crystal  space group  functional  remark  result
Ag2PdCr2O6  C2/m  r2SCAN+U  -  elastic stiffness constant C46 -0.8 GPa
Sc3Pt2Sn3  P-62m  DFT (r2SCAN)  metallic, and in good metals electrons carry most of the heat  Pugh's ductility index (B/G) 2.15; longitudinal sound velocity 4.31 km s⁻¹; shear wave velocity 2.31 km s⁻¹; average sound speed v_avg 2.58 km s⁻¹; characteristic Debye temperature Θ 281 K; κph,min 0.67 W/(m K)